{"formula": "adsorbed Ni(PF₃)₄ on Al-terminated NiAl(100)", "xc": "optB88-vdW//rev-vdW-DF2", "remark": "the same calculation in rev-vdW-DF2 missed its lab check; some starts fell apart, so it may be short-lived", "surface binding energy of the adsorbate, E_b (negative if bound) [eV]": -0.60, "E_f (vs. Ni(s), HF(g), PH₃(g), H₂(g)) [eV]": -8.65}